DFT results

r2SCAN predicts that L12 VRh3 has a cell length a of 3.774 angstrom, a volumetric mass density of 11.11 g/cm3 and a ⟨dNN⟩ of 2.668 angstrom. In experiments on it, a = 3.795 Å (L1_2). r2SCAN predicts that Y3LuB4 (Cm) has a cell length a of 7.065 angstrom, a b-axis lattice constant of 6.366 angstrom, a c-axis length of 6.643 angstrom, a volumetric mass density of 5.591 g/cm3, a ⟨dNN⟩ of 2.150 angstrom and a β angle of the conventional unit cell of 105.4 degrees. r2SCAN gives Ta3P5 (Cmcm) a cell length a of 4.925 angstrom, a b-axis lattice constant of 11.40 angstrom, a c-axis length of 10.78 angstrom, a volumetric mass density of 7.655 g/cm3, a ⟨dNN⟩ of 2.402 angstrom and a minimum distance from Ta to its nearest neighbors of 2.463 angstrom. r2SCAN gives ordered Ta0.75Nb0.25N (P-6m2) a cell length a of 2.940 angstrom, a c-axis length of 11.53 angstrom, a volumetric mass density of 13.30 g/cm3 and a ⟨dNN⟩ of 2.223 angstrom. r2SCAN gives InGaSn2 (P4/mmm) a cell length a of 3.373 angstrom, a c-axis length of 8.755 angstrom, a volumetric mass density of 7.034 g/cm3 and a ⟨dNN⟩ of 3.158 angstrom. HSE06 predicts that hexagonal perovskite Ba5Ta4O15 (-1.6% uniaxial deformation along [1-100]) has a cell length a of 5.728 angstrom, a c-axis length of 11.91 angstrom, a volumetric mass density of 8.014 g/cm3, a ⟨dNN⟩ of 2.083 angstrom, a minimum distance from Ta to its nearest neighbors of 1.844 angstrom and a longest center-to-vertex distance in the Ta coordination polyhedron of 2.077 angstrom. Measurements on unstrained Ba5Ta4O15 (5H, P-3m1) find a = 5.776, c = 11.82 Å. r2SCAN predicts that zinc-blende InSb (F-43m) has a cell length a of 6.558 angstrom, a volumetric mass density of 5.572 g/cm3, a ⟨dNN⟩ of 2.840 angstrom and a mean Sb–neighbor distance (4 nearest neighbors) of 2.840 angstrom. Experimentally, InSb (F-43m) has a = 6.479 Å (zincblende) and a density of 5.76 g/cm³ (single crystal). HSE06+D3 gives BI3 (P63/m) (at 8 GPa) a cell length a of 6.335 angstrom, a c-axis length of 6.231 angstrom, a volumetric mass density of 6.004 g/cm3, a ⟨dNN⟩ of 2.080 angstrom, a minimum distance from B to its nearest neighbors of 2.080 angstrom and a longest center-to-vertex distance in the B coordination polyhedron of 2.080 angstrom. In the lab, BI3 (P63/m) at ambient pressure shows a density of 3.96 g/cm³ (298 K). In the lab, BI3 (hexagonal, P63/m) at ambient pressure shows a = 7, c = 7.46 Å (powder, Debye-Scherrer X-ray diffraction).